Computed values

We ran DFT-r2SCAN on NbMnAs (P-62m, #189) (remark: metallic, and in good metals electrons carry most of the heat) and found that its ratio of bulk modulus to shear modulus is 1.86, its longitudinal elastic wave velocity (vl) is 5.62 km s⁻¹, its shear sound velocity is 3.14 km s⁻¹, its Debye-averaged speed of sound is 3.50 km s⁻¹, its TD is 421 K and its κ_min is 1.1 W/(m·K).